DFT results

1. CaIn2Rh2(2 0 1) slab (P4/mbm), terminated by Rh over In: r2SCAN outer atoms move out from slab middle (Rh) -0.38 Å